When Pd4SiGe3 (Pm) is calculated with DFT (PBE) (remark: doubtful: it includes the strain energy of another functional's geometry), the energy of mixing ΔE_mix (reference states: PdSi and PdGe, both in space group Pnma) is 4.712 meV atom⁻¹.